1. MnFe<sub>2</sub>PdNi<sub>2</sub> (Cm, no. 8): PBEsol density of states within about 0.2 eV of the Fermi energy 0.809 states/eV per atom, near-E<sub>F</sub> spin polarization -15.89 %, largest local magnetic moment (spin contribution) 3.277 Bohr magnetons
2. InAl4Sb5 (R3m), at 3 GPa: r2SCAN a-axis lattice constant 4.352 Å, c-axis lattice parameter 53.24 Å, mass per unit volume 4.743 g/cm³, average nearest-neighbor distance ⟨d<sub>NN</sub>⟩ 2.643 Å, shortest center-to-vertex distance in the In coordination polyhedron 2.730 Å, maximum first-shell bond length around indium 2.776 Å